DFT results

Calculations on trigonal BaTiTeO₆ [P312, No. 149] with Boltzmann equation in r²SCAN yield a relative coherence contribution to the lattice thermal conductivity at room temperature (BTE, r2SCAN) of 3.48 %, an anisotropy factor κ_lat(max)/κ_lat(min) at room temperature from the BTE with the r2SCAN meta-GGA of 1.71, a r2SCAN BTE phonon thermal conductivity κ_ph in the direction of poorest heat conduction at room temperature of 3.42 W m⁻¹ K⁻¹, a mean phonon Γ/ω at room temperature (r2SCAN BTE) of 1.69 % and an orientationally averaged κ_lat at room temperature from r2SCAN of 5.05 W m⁻¹ K⁻¹.